formula & symmetry & system & theory & ρλ figure of merit for c-axis transport [10⁻¹⁶ Ω m²] \\
\hline
BaZn$_2$Al$_3$ & P6/mmm, hexagonal & - & r²SCAN & 12.72 \\
NbPt$_2$Ag & P4/mmm, tetragonal & - & PBEsol & 7.901 \\
YZrTe & P4/nmm, tetragonal & - & PBEsol & 37.79 \\
V$_2$SiSb$_3$ & P$\bar{4}$m2, tetragonal & lattice parameters set to Ti$_2$SiSb$_3$ values & r²SCAN & 45.95 \\